Simulation summary

With transition-state theory on optB88-vdW//r2SCAN+rVV10, we obtain for the reaction Mo(CO)6 → Mo(CO)5* + CO* (and then CO leaves to the gas) on Cu(100) + ½ ML Cl (4-fold hollow, c(2×2)) (10 Pa gas pressure, 1.01 nm² cell) (remark: r2SCAN+rVV10 missed its lab check on sticking probabilities) an activation energy for reaction out of the adsorbed state from the Arrhenius equation at 250 °C of 1.37 eV, a log10[k(250 °C)/s⁻¹] for the adsorbed precursor state reacting of 0.1, a log10(k$_{rev}$/s⁻¹) at 250 °C of 6.0 and a log10 γ (γ = reaction probability per collision) at 250 °C of -12.8.
With transition-state theory on ωB97M-V//r2SCAN+rVV10, we obtain for H2O adsorbed on a full inhibitor layer of butanoic acid (bound by nPrCOOH + OH* → C4H7O2* + H2O; 5.0 per nm²) on amorphous HfO2 with 6.7 OH per nm² (1.19 nm² cell) (remark: r2SCAN+rVV10 missed its lab check on layers' densities and losses; one patch of a glass that a learned potential made) an Arrhenius activation energy E$_{a}$,des for desorption of the intact molecule, T = 250 °C of 0.75 eV, a lg(k$_{des}$/s⁻¹), molecular desorption, T = 150 °C of 7.7, a lg(k$_{des}$/s⁻¹), molecular desorption, T = 250 °C of 9.4, a lg(k$_{des}$/s⁻¹), molecular desorption, T = 350 °C of 10.6 and a lg(k$_{des}$/s⁻¹), molecular desorption, T = 450 °C of 11.4.
Calculations on the reaction Si(OH)(OtBu)3 → Si(OtBu)3* + OH* (Si(OH)(OtBu)3 = tris(tert-butoxy)(hydroxy)silane) at a full inhibitor layer of (dimethylamino)trimethylsilane (bound by SiMe3(NMe2) → SiC5H14N* + ½ H2; 2.0 per nm²), less one molecule per cell, on bare W(110) slab (10 Pa gas pressure, 1.48 nm² cell) with transition-state theory on optB88-vdW//r2SCAN+rVV10 (remark: not checked against measurements; the product can fall back, so it assumes a further step that takes 1 s; with estimated vibrations) yield a log10(r$_{net}$ / s⁻¹) per site at 150 °C, competing reactions neglected of -6.5, a log10(r$_{net}$ / s⁻¹) per site at 250 °C, competing reactions neglected of -5.9 and a log10(r$_{net}$ / s⁻¹) per site at 350 °C, competing reactions neglected of -7.5.
With transition-state theory on r2SCAN+rVV10, we obtain for the reaction TiBr4 → TiBr4* (between the inhibitors) at a full inhibitor layer of (dimethylamino)trimethylsilane (bound by SiMe3(NMe2) → SiC5H14N* + ½ H2; 1.9 per nm²) on bare Ru(0001) slab (10 Pa gas pressure, 1.57 nm² cell) (remark: not checked against measurements; from a constrained structure, not a true saddle; the adsorbed precursor is ionized, so this holds only at about one per cell; the inhibitors move aside, over an unknown barrier; the top may be a constrained point on the way into the layer; with estimated vibrations) an activation energy for reaction out of the adsorbed state from the Arrhenius equation at 400 °C of 0.10 eV, a log10(A / s⁻¹) for the reaction from the adsorbed state at 400 °C of 12.8, a log10[k(400 °C)/s⁻¹] for the adsorbed precursor state reacting of 12.1 and a base-10 logarithm of the per-site forward rate in s⁻¹ at 400 °C, assuming no reverse reaction of 4.0.
With rev-vdW-DF2//r2SCAN+rVV10, we obtain for Mo(CO)6 adsorbed on a full inhibitor layer of hexanethiol (bound by HexSH → C6H13S* + ½ H2; 5.6 per nm²), less one molecule per cell, on bare TiN(100) (1.78 nm² cell) (remark: not checked against measurements) a molecular adsorption energy, E(surface + molecule) − E(surface) − E(molecule) of -0.43 eV.
Calculations on bis(ethylcyclopentadienyl)ruthenium adsorbed on a full inhibitor layer of butylphosphonic acid (bound by BuPO3H2 → PC4H10O3* + H*; 2.8 per nm²) on wurtzite CoO(0001) with 5.7 bridging OH per nm² (a model of native cobalt oxide) (in-plane cell area 1.40 nm²) with optB88-vdW//r2SCAN+rVV10 (remark: not checked against measurements; this method nearly closes the oxide's gap) yield a molecular adsorption energy, E(surface + molecule) − E(surface) − E(molecule) of -1.30 eV.
With r2SCAN+rVV10, we obtain for HfCl4 adsorbed on a full inhibitor layer of aniline (bound by aniline → C6H6N* + ½ H2; 3.9 per nm²), less one molecule per cell, on bare cubic TaN(100), distorted (in-plane cell area 1.54 nm²) (remark: its electronic state is in doubt; the ideal slab's distortion is peculiar to this cell) a minimum Cl(molecule)–Ta(surface) distance of 2.52 Å, a minimum Hf(molecule)–N(surface) distance of 2.22 Å, a precursor Hf height above the top non-hydrogen atom of the undisturbed layer of -2.5 Å and a net Bader charge of the adsorbed molecule of -0.45 e.
With transition-state theory on rev-vdW-DF2//r2SCAN+rVV10, we obtain for the reaction [C4H9S]* + MoO2Br2 → Br* + [C4H9S]MoO2Br* at a full inhibitor layer of butanethiol (bound by BuSH → C4H9S* + ½ H2; 5.9 per nm²) on bare Mo(110) slab (10 Pa gas pressure, 1.54 nm² cell) (remark: not checked against measurements; from a constrained structure, not a true saddle; other bonds change too; the adsorbed precursor is ionized, so this holds only at about one per cell; the top may be a constrained point on the way into the layer; with estimated vibrations) a log10(r$_{net}$ / s⁻¹) per site at 250 °C, competing reactions neglected of -16.3, a log10(r$_{net}$ / s⁻¹) per site at 400 °C, competing reactions neglected of -12.9 and a log10(r$_{net}$ / s⁻¹) per site at 550 °C, competing reactions neglected of -10.7.